Simulation summary

## gaseous Ni(EtCp)(HCOO)
PW6B95-D3(BJ)//ωB97X-D3(BJ) results
remark: the singlet is spin-contaminated, so the true gap may be twice this
singlet–triplet gap (E_S − E_T): 23.8 kJ/mol